Simulation summary

crystal & symmetry & system & method & remark & enthalpy difference with respect to the Pnma structure [meV per atom] \\
\hline
Mg2SiO4 & P-3m1 & at 7.5 gigapascals & LDA & doubtful: it includes the strain energy of another functional's geometry & 61.80 \\
PdSi & Pm-3m & at 1.5 gigapascals & r2SCAN & doubtful: it includes the strain energy of another functional's geometry & 321.9 \\